Simulation summary

According to optB88-vdW, Cd2Zn [#225] (keeping the ZnSn2 lattice) has a calculated band gap of 0.00 eV. At the r2SCAN meta-GGA level, NbLi3S3Te [#160] ((0001) biaxial strain, ε = -1%) shows a lowest optical phonon at the zone centre (negative if imaginary) of 61.08 cm⁻¹, a mean electronic relative permittivity of 3.389, a long-wavelength refractive index (mean over directions) of 1.841 and a birefringence (extraordinary less ordinary index) of 0.106. At the DFT (PBEsol) level, AuBaGe3 [#107] shows a lowest optical phonon at the zone centre (negative if imaginary) of 76.82 cm⁻¹, a resistivity from phonons at 300 K (in the basal plane) of 12.86 μΩ cm, a resistivity from phonons at 300 K (along c) of 63.94 μΩ cm, an electron-phonon coupling constant λ of 0.356 and an electrons' mean free path at 300 K of 11.52 nm. At the MS0 level, Ga3YN4 [#160] shows a calculated band gap of 1.58 eV. At the AM05 level, PtAg3 [Pm-3m] (+2% uniaxial strain along [111]) shows a density of states within about 0.2 eV of the Fermi level of 0.317 states/eV per atom, a mean Fermi velocity of 8.703 10⁵ m/s, an energy relative to the unstrained cell of 2.870 meV/atom and a uniaxial stress, positive in tension of 3.162 GPa. At the PET-OMat-S (machine-learned potential) level, HgMgLiSb [#216] shows a lowest optical phonon at the zone centre (negative if imaginary) of 66.20 cm⁻¹. According to DFT (PBEsol), HfZrLiZn [P4mm] has a lowest optical phonon at the zone centre (negative if imaginary) of 99.90 cm⁻¹, a resistivity from phonons at 300 K (in the basal plane) of 49.83 μΩ cm, a resistivity from phonons at 300 K (along c) of 45.68 μΩ cm, an electron-phonon coupling constant λ of 0.561 and an electrons' mean free path at 300 K of 2.776 nm. According to DFT-LDA, SnIn2Rh2 [#164] has a density of states within about 0.2 eV of the Fermi level of 0.458 states/eV per atom. According to r2SCAN meta-GGA, InCaICl2 [#36] has a formation energy of -1.84 eV/atom. At the DFT (PBEsol) level, HgLaMg2P3 [#194] (+2.4% axial strain along [11-20] at fixed cross-section) (remark: doubtful: differences from other cells or methods may come from unequal k-meshes, smearings or other settings) shows a lowest optical phonon at the zone centre (negative if imaginary) of 19.73 cm⁻¹. According to DFT (PBEsol), Ir2Sc3YMg4 [#38] ((010) biaxial strain, ε = -0.75%) (remark: doubtful) has a density of states within about 0.2 eV of the Fermi level of 0.529 states/eV per atom. At the TPSS level, MoGeO2 [#12] (remark: doubtful: it includes the strain energy of another functional's geometry) shows a formation energy of -1.27 eV/atom. According to DFT (PBEsol), ZrSc3Sb2 [#115] has a resistivity at 300 K of 45.5 μΩ cm. According to HSE06 hybrid DFT, ordered Cs0.5K0.5AlPb [#99] (keeping the CsKIn2Pb2 lattice) (remark: without LO-TO splitting) has a highest zone-center phonon of 224 cm-1. At the HSE06+D3(BJ) level, La2SeSAt2 [Cm] shows a volume of 35.5 Å³/atom. According to DFT (PBEsol), VTlK2Se4 [#121] (0.5 GPa) has a volume of 28.5 Å³/atom.